Ge-centred dangling bond with Si₂Ge back-bonds near the SiO2/Si0.5Ge0.5(001) interface with Si0.5Ge0.5 at its own relaxed lattice constant, 0.5 Å into the Si0.5Ge0.5 from interface 2, total charge 0, reaction: Ge-H + HF → Ge-F + H2 | HSE06 + transition-state theory with a kT/h prefactor (remark: one path at one site in one model; the products have a lower arrangement; not checked against measurements) | log10 of the ZPE-corrected reverse rate constant in s⁻¹ at 125 °C: 0.0 | log10 of the ZPE-corrected reverse rate constant in s⁻¹ at 400 °C: 5.5
a-Si2N2O with NH2, OH and NH surface densities of 1.7, 3.4 and 3.4 nm⁻², band of the Si-O stretch of OH bonded to Si (the higher in wavenumber of 2 such; 3 modes per cell), cell covering 1.2 square nanometres | r²SCAN+rVV10 (remark: one small patch, and a learned potential made the glass) | average interatomic distance in the bonds that stretch: 1.626 Å | bond-projected interatomic force constant in Cartesian coordinates: 27.3 eV/Å² | participation of the named motion in the band: 43 %
Si(100)-(2×1):Cl with Cl–Si–Si–Cl dimers, surface Si atom (bonded to 3 Si, and to O of the adsorbate; 1.8 Å below the adsorbate-free surface's top heavy atom) beside reacted Ti(OMe)4 (turned into C4H12ClO4Ti (with Cl from the slab, on Si)), surface coverage 0.85 nm⁻² | r²SCAN on r²SCAN+rVV10 geometries (remark: other products may be lower) | Bader effective charge of silicon in the ground state: 0.91 e | Bader charge of Si with the core hole (hole charge included): -0.23 e
hydrolysis of the Ge-H bond of GeH2(GeH3)-H (a cluster model of germanium) by water assisted by H3PO4 in aqueous solution, 3 more waters included explicitly, 1 mol dm⁻³ etchant, proceeds directly with no adduct | ωB97M-V/SMD//B3LYP-D4 (remark: this method missed its lab check) | Gibbs free energy of the reactant complex relative to the separated reactants at 25 °C: 29.9 kJ mol⁻¹ | free energy change at 25 °C from the separate reactants to the transition state for Ge-O bond making, Ge-H bond breaking and 2 H transfers: 155.5 kJ mol⁻¹ | G(product complex) − G(separated reactants) at 25 °C: 31.6 kJ mol⁻¹
HfO2:Sc (Pca2₁, 12.5% cation-site substitution, 3.12% of O sites vacant for charge balance), (001) film, -2% biaxial strain, one Hf28Sc4O62 SQS, lowest-barrier unconstrained switching path found, 32 f.u. | HSE06 on r²SCAN+rVV10 geometries | calculated E_gap (at the transition state): 5.7 eV
zinc-blende Ge0.5Si0.5 in F-43m, gold on the germanium site | r²SCAN with HSE06 band edges (remark: unreliable, as a larger cell changes the relaxation energy greatly) | Franck–Condon shift for hole capture at charge -1: 0.18 eV
GaN, manganese on the gallium site adjacent to cadmium on the gallium site, charge +1, spin 1, about Cs symmetry, nucleus: Ga with 4 N at 1.93 to 2.04 Å, 3.18 Å from the atom with the most spin | DD-PBE0 on HSE06 geometries | CQ(⁶⁹Ga): 25.8 MHz | integrated spin magnetization in the atom's Voronoi volume: 0.007 electrons
4-cation-layer rutile (P42/mnm) SnO2(110) slab in vacuum, 2×1, N-substituted faces, 1 × (2 N in place of 3 O) on each side per 43 Å² cell | r²SCAN+rVV10 (remark: not checked against measurements) | tensile surface stress along the 6.40 Å in-plane lattice vector (compression negative): 0.10 N/m | in-plane surface stress normal to the 6.40 Å lattice vector (positive = tensile): 1.66 N/m | absolute value of the shear surface stress τxy with x parallel to the 6.40 Å lattice vector: 0.52 N/m
low-cristobalite SiO2(101) (single-silanol coverage: 4.9 nm⁻²), gain peak (mostly the umbrella of CH3 bonded to Ga) in the infrared difference spectrum (after less before, reacting groups only, field normal to the surface, 20 cm-1 line width) of the step O-SiMe3* + GaMe3 → O-GaMe2* + SiMe4 (earlier: SiMe3(NMe2) binds at O-H and loses NMe2 as HNMe2), cell covering 1.6 square nanometres | r²SCAN+rVV10 (remark: such values missed their lab check in r2SCAN+rVV10; the product may have lower forms) | band position (harmonic approximation): 1229 1/cm
the first intermediate in the aqueous cleavage of the Ge-Si bond of Ge(OH)2-Si on an edge of a ten-atom cage cut from silicon and capped with H, as on a (100) face, with Si elsewhere (a cluster model of SiGe) by OH⁻, 3 further explicit waters, etchant at 1 mol/L, associative path; at this point: adduct | ωB97M-V/SMD//B3LYP-D4 | Wiberg bond order (WBO) of the germanium–silicon bond to the leaving group: 0.91 | IAO charge on the central Ge atom: 0.91 e | intrinsic atomic orbital (IAO) charge of the departing silicon: 0.03 e
aqueous cleavage of the Si-Cl bond of Si(SiH3)3-Cl (a cluster model of silicon after a halogen's etch) by HO2⁻ (keeping its O-O bond), plus 3 explicit H2O, etchant conc. 1 M, proceeding associatively | PBE0-D3(BJ)/SMD//B3LYP-D4 (remark: this method missed its lab check; the change with temperature is unreliable; rough, as its top isn't a saddle) | log10 of the pseudo-first-order Eyring rate constant per bond in s⁻¹ at 80 °C and 1 mol/L etchant: 8.0
the reactant complex of the gas-phase protolysis In(CH3)3 + (CH3)3CNH2 → In((CH3)3CNH)(CH3)2 + CH4, singlet | ωB97M-V//ωB97X-D3(BJ) (remark: not checked against measurements) | enthalpy change from the free reactants at 298 K: -75.2 kJ mol⁻¹